Calculated properties

According to hybrid DFT (HSE06), SnGeS2 in Cmc21 has a calculated direct band gap of 1.41 eV. At the hybrid DFT (HSE06) level, TlAlSi₃P₄ in Cm, #8 shows a calculated direct band gap of 1.35 eV. At the hybrid DFT (HSE06) level, TlCd₂Cl₇ in R3̄m, #166 shows a calculated direct band gap of 1.59 eV. According to hybrid DFT (HSE06), ScAlCO in P6₃mc, #186 has a calculated direct band gap of 3.45 eV. At the DFT (r2SCAN) level, Sc₂TeO₆ in P321, #150 shows a calculated direct band gap of 3.83 eV. At the hybrid DFT (HSE06) level, TlSrF₅ in C2/c, #15 shows a calculated direct band gap of 5.01 eV. At the hybrid DFT (HSE06) level, KBiO2 in C2/c shows a calculated direct band gap of 2.62 eV. According to hybrid DFT (HSE06), BaSnAs₂O₆ in R3̄m, #166 has a calculated direct band gap of 4.49 eV. According to hybrid DFT (HSE06), Li₂CuI₃ in Imm2, #44 has a calculated direct band gap of 4.02 eV. According to hybrid DFT (HSE06), KBeSb in P6₃/mmc, #194 has a calculated direct band gap of 1.84 eV. At the hybrid DFT (HSE06) level, Cs₂SiSe₃ in C2/m, #12 shows a calculated direct band gap of 3.23 eV. According to hybrid DFT (HSE06), BiCuO₂ in R3̄m, #166 has a calculated direct band gap of 2.94 eV.